Task: estimate the BEEF-vdW result for Sn3TiS7Te (#156) (remark: doubtful: it relaxed to a cell whose proportions differ from the given one's by over 8%).
Answer: average DOS within approximately ±0.4 eV of the Fermi level 0.235 states/eV per atom

Q: What does rMS-RPBEl give for Al5N4P (#44)?
A: The average DOS within approximately ±0.4 eV of the Fermi level is 0.046 states/eV per atom.

Q: What does DFT (PBEsol) give for GaIn3As4 (#10)?
A: The average DOS within approximately ±0.4 eV of the Fermi level is 0.425 states/eV per atom and the maximum zone-centre vibrational frequency of the computational cell is 188.8 cm-1.

Q: What does r2SCAN meta-GGA give for Zr2Co2Ag (#12)?
A: The average DOS within approximately ±0.4 eV of the Fermi level is 0.629 states/eV per atom and the degree of spin polarisation around EF is 0.72 %.